We ran ωB97M-V/SMD//B3LYP-D4 on the fourth intermediate in the aqueous cleavage of the Si-Si bond of SiHF2-SiH3 (a cluster model of silicon) by NH2O⁻ (3 further explicit waters, etchant at 1 mol/L, associative path; at this point: with the bond broken and a new group on the center) and found that its intrinsic atomic orbital (IAO) charge on the Si center is 1.72 e and its intrinsic atomic orbital (IAO) charge of the departing silicon is -0.29 e.
When the Y-F pair (YZr–FO) in ZrSiO₄ (I4₁/amd, no. 141) (charge +1, spin 1/2, about C1 symmetry, nucleus: O with 1 Si at 1.60 Å, 1 Zr at 2.21 Å and 1 Y at 2.33 Å, 2.53 Å from the atom with the most spin) is calculated with r²SCAN on HSE06 geometries (remark: in a test radical the isotropic part was over 25% off the all-electron value), the ¹⁷O isotropic hyperfine coupling constant is -6.57 MHz and the anisotropic ¹⁷O hyperfine coupling constant b (A∥ = a + 2b) is -11.1 MHz.
When an O atom (bonded to 4 In; 3.84 Å from the defect) at an O vacancy holding two H (charge 0; as two H on metals; the missing O was bonded to 3 In; nearest metals In at 2.0 Å, In at 2.3 Å, In at 2.5 Å, Zn at 2.9 Å and In at 3.4 Å) in amorphous InZnO_x (In/Zn = 5/1) is calculated with DFT (r2SCAN) (remark: not checked against measurements; a learned potential made the glass; with the core hole its sign may differ), the initial-state O 1s binding energy relative to the average for oxygen in the defect-free film is 0.14 eV and the ΔE_B(O 1s, initial state) with respect to the same site in the defect-free cell is 0.00 eV.
When the reaction NH3(g) + Cl* → NH2* + HCl(g) (exchange with a surface group; the molecule's H atom bonds to the surface group's Cl atom, and the rest of the molecule stays on the surface) at a surface Ga atom on otherwise unpassivated GaN(101̄0) surface (neighbouring N atom carrying H, lateral cell area 1.32 nm²) is calculated with r²SCAN+rVV10 (remark: not checked against measurements; a higher saddle may lie on the way; the barrier may be largely the molecule's release from another site), the activation barrier from the adsorbed state is 2.93 eV, the transition state energy with respect to the isolated reactants is 1.03 eV, the reverse barrier height with respect to the products in their adsorbed state is 0.21 eV and the overall barrier height, largest energy difference between any state and a later, higher one, counting desorption is 3.39 eV.
We ran TASK on the V-on-Si substitutional center near the interface of SiO₂ with the polar basal planes of 4H-SiC (1.3 Å deep in 4H-SiC from interface 2, SiO₂ on the (0001̄) C face, 4-fold C-coordinated site) (remark: one site in one model) and found that its effective U for charge state 0 is 1.10 eV.
We ran hybrid DFT (HSE06) on Mo on Sn's site in rutile SnO2 (P42/mnm) (charge 0, spin 1, about C2h symmetry, nucleus: O with 1 Mo at 2.03 Å and 2 Sn at 2.07 to 2.08 Å, 2.03 Å from the atom with the most spin, mean of 2 alike) and found that its p-orbital spin population in the atom's PAW sphere is 0.004 electrons.
When polar orthorhombic (Pca21) Hf0.5Zr0.5O2 with Lu on 6.25% of the cation sites and compensating vacancies on 1.56% of the O sites ((001) film at +2% biaxial strain, one quasi-random Hf15Zr15Lu2O63 cell, uniform polarization reversal with oxygen crossing the cation planes, through Pbcm) is calculated with HSE06 on r²SCAN+rVV10 geometries, the theoretical bandgap (at the transition state) is 4.62 eV.
When the displacement of H₂O from [Rh(NH₃)₃(H₂O)₃]³⁺ by NH₃ to form [Rh(NH₃)₄(H₂O)₂]³⁺ in aqueous solution is calculated with r²SCAN-D4/SMD//B3LYP-D4 with no outer waters (remark: the same calculation in ωB97M-V/SMD missed its lab check; the method's mean absolute error on like measurements is 10.1 log units), the base-10 logarithm of the binding constant K at 25 °C is 11.3.
We ran PW6B95-D3(BJ)//ωB97X-D3(BJ) on the reactant complex of the gas-phase ligand exchange Rh(Me-amd)(CO)2 + SiH2Cl2 → RhCl(CO)2 + SiH2ClN(C(CH3)(NCH3))(CH3) (singlet; Me-amd: N,N'-dimethylacetamidinate) (remark: not checked against measurements) and found that its ΔH(298 K) relative to separated reactants is -27.9 kJ/mol.
When aqueous-phase scission of the germanium–silicon bond in GeH₂(SiH₃)-SiH₃ (a molecular model for SiGe) by HF (1 M etchant, +4 explicit H2O, direct reaction, no adduct formed) is calculated with r²SCAN-D4/SMD//B3LYP-D4 (remark: this method missed its lab check; the change with temperature is unreliable; ωB97M-V's barriers for Ge and SiGe are far above those from measured etch rates), the lg(k/s⁻¹) per bond from Eyring theory at 80 °C and c(etchant) = 1 mol/L is -12.8.
When an O vacancy close to the o-Hf₀.₅Zr₀.₅O₂(100)/a-Al₂O₃ heterointerface (1.3 Å into the amorphous Al2O3 from interface 1, total charge +1, reaction: H in the O vacancy → the vacancy + H on a nearby anion) is calculated with r²SCAN + transition-state theory with a kT/h prefactor (remark: one path at one site in one model; not checked against measurements), the lg(k_f/s⁻¹), ZPE-corrected, at 125 °C is -16.3 and the lg(k_f/s⁻¹), ZPE-corrected, at 400 °C is -4.1.
We ran r²SCAN+rVV10 on the reaction Si-O + HCl → Si-Cl + H-O of one molecule with one Si-O bond in normal-density SiO₂ continuous random network generated by bond switching (in the product, at one 1.63 Å Si–O bond picked for a low product, with the attacked Si bonded to 4 O, and the leaving O to 2 Si at 130° to the bond) (remark: the glass is a bond-switching model) and found that its partial charge of the attacked silicon from Bader analysis is 3.21 e, its q_Bader(leaving O) is -1.47 e, its QTAIM charge of the molecule's Cl atom is -0.76 e and its Bader charge q(H) of the transferred atom is 0.66 e.
We ran r²SCAN molecular dynamics on the recoil ejection of O from the surface of rearranged bare m-HfO₂ (001) (O atom 1.59 Å below the topmost atom, with 3 O-Hf bonds to the surface, 12.32 eV recoil along the outward surface normal, 1.06 nm² cell, 0 K, single trajectory) and found that its magnetization integrated over the atomic spheres of the O at 4.47 fs is 0.00 μB, its magnetization integrated over the atomic spheres of the O at 9.2 fs is 0.00 μB, its magnetization integrated over the atomic spheres of the O at 13.49 fs is 0.00 μB, its magnetization integrated over the atomic spheres of the O at 19.48 fs is 0.67 μB, its magnetization integrated over the atomic spheres of the O at 26.45 fs is 0.92 μB and its magnetization integrated over the atomic spheres of the O at 33.08 fs is 1.01 μB.
We ran LAK on r²SCAN geometries on heavily lead-doped β-Ga₂O₃ (C2/m) with dopants occupying 8.33% of the gallium sites (3.2×10²¹ atoms/cm³) (uncharged dopants in a regular array, each next to 6 oxygen atoms, r2SCAN lattice as before doping, mirror-only site symmetry, SOC ignored) (remark: not checked against measurements; its carriers are neither clearly free nor bound) and found that its magnetic moment per dopant atom is 0.97 μB, its magnetisation projected onto the Pb atom is 0.36 μB and its spin magnetic moment on the atoms coordinating Pb is 0.59 μB.
We ran r²SCAN with semicore states on an O atom (bonded to 2 Ga and 1 Zn at 1.85 to 1.96 Å) in amorphous indium gallium zinc oxide with an atomic ratio of In:Ga:Zn = 1:2:1 (quenched, defect-free, sample ID 8) (remark: such values missed their lab check; a learned potential made the glass) and found that its nuclear quadrupole coupling constant C_Q of ¹⁷O is 5.55 MHz.
We ran DFT (r2SCAN) on a Bi-on-In substitution (BiIn) in zinc-blende InP (most stable geometry for each charge state) and found that its elastic dipole P at charge +1, Fermi level at the valence band maximum, with P_ij = P δ_ij (positive for expansion of the host) is 5.8 eV.
When gaseous Si(NMe2)2(NEtMe) (name: bis(dimethylamido)(ethylmethylamido)silicon) is calculated with binary-encounter-Bethe (BEB) theory on G0W0 levels//ωB97X-D3(BJ) (remark: not checked against measurements), the electron-impact ionisation rate coefficient for Maxwellian electrons at kT = 2 eV is 1.6e-15 m³/s, the electron-impact ionisation rate coefficient for Maxwellian electrons at kT = 3 eV is 9.2e-15 m³/s, the electron-impact ionisation rate coefficient for Maxwellian electrons at kT = 5 eV is 5e-14 m³/s and the electron-impact ionisation rate coefficient for Maxwellian electrons at kT = 10 eV is 2.4e-13 m³/s.
We ran hybrid DFT (HSE06) on a Ni-on-Zn substitution (NiZn) in MgZnO₂ (Pmc2₁, no. 26) (ordered structure, atoms exchanged with the bulk elements) (remark: a hybrid suits this metal reservoir poorly; not checked against measurements) and found that its defect formation energy with E_F halfway between the VBM and CBM is 0.83 eV, its favored charge state for the Fermi level at the gap center is 0.00 e, its formation energy E_f of the defect with charge +1 for a Fermi level at the top of the valence band is -0.65 eV and its formation energy E_f of the defect with charge 0 for a Fermi level at the top of the valence band is 0.83 eV.
When an O atom (neighbours Ga at 1.75 Å (which has 3 O), In at 2.15 Å (5 O), In at 2.26 Å (7 O); 2.79 Å from the defect) at an O vacancy (charge +2; the missing O was bonded to 2 Ga; nearest metals Ga at 2.2 Å, Ga at 2.7 Å, Ga at 2.9 Å, In at 3.4 Å and In at 3.5 Å) in amorphous InGaO_x (In/Ga = 1/2) (broadened by 1 eV, energy scale aligned to the experimental peak of ZnO) is calculated with LAK with a full core hole on r²SCAN geometries (remark: not checked against measurements; a learned potential made the glass), the O K-edge XANES peak height (absolute cross section, peak 1 of 7) is 0.47 Mb, the O K-edge XAS intensity at the top of peak 2 of 7 (as a cross section) is 0.76 Mb, the absolute height of the 3rd of 7 oxygen K-edge absorption peaks is 0.84 Mb, the maximum cross-section of the 4th of 7 peaks in the O K-edge absorption spectrum is 0.51 Mb, the maximum cross-section of the 5th of 7 peaks in the O K-edge absorption spectrum is 0.67 Mb and the maximum cross-section of the 6th of 7 peaks in the O K-edge absorption spectrum is 0.49 Mb.
When the Si dangling bond backed by N_2O, with added S, in the interface region of Si₄O₅N₂ on a Si(001) substrate (at a depth of 4.1 Å in amorphous Si₄O₅N₂ from interface 1) is calculated with TASK (remark: one site in one model; shallow levels aren't counted; a lower structure may be missing; the passivant also bonds to other atoms), the stable charge state throughout the Si band gap is -1 e.
When a Hg-on-Si substitution (HgSi) in beta-Si₃N₄ (charge 0, spin 1, about Cs symmetry, nucleus: Si with 4 N at 1.71 to 1.74 Å, 4.19 Å from the atom with the most spin, mean of 2 alike) is calculated with r²SCAN on HSE06 geometries, the local spin population from Voronoi analysis is -0.002 electrons.
We ran HSE06 ΔSCF on an O atom (bonded to 1 H at 0.97 Å and 2 Si at 1.71 to 1.76 Å; bonded to the added H; 2.3 Å into the amorphous SiO2 from the interface) at interstitial H (charge +1; 3.3 Å into the amorphous SiO2 from the interface) in a stack of amorphous SiO₂ capped with amorphous Al₂O₃ (remark: atoms' shifts narrowly missed their lab check; one small model of the interface) and found that its O 1s chemical shift relative to the same atom in the absence of the defect is 4.45 eV.
When a single Cr adatom on Pt(111) is calculated with transition-state theory on RPBE with r²SCAN+rVV10's prefactor (remark: the same calculation in r2SCAN+rVV10 missed its lab check on barriers; only a scale, as the barrier is under 3 kT), the adatom hop rate per path along the easy diffusion direction at 250 °C is 1.4e+11 s⁻¹ and the adatom hop rate per path along the easy diffusion direction at 400 °C is 2.6e+11 s⁻¹.
We ran DFT (r2SCAN) on wz-CdS (P6_3mc) with Cl substituting on 6.25% of the S sites, 1.2×10²¹ cm⁻³ (periodic impurity array (q = 0), undoped r2SCAN+rVV10 latt. params., w/o SOC) (remark: the same calculation in HSE06 missed its lab check) and found that its free-carrier optical mass for light polarised along c (rigid-band host, equal electron concentration) is 0.487 m₀ and its basal-plane (⊥ c) electron conductivity mass of the pristine host under equivalent rigid-band n-type doping is 0.519 m₀.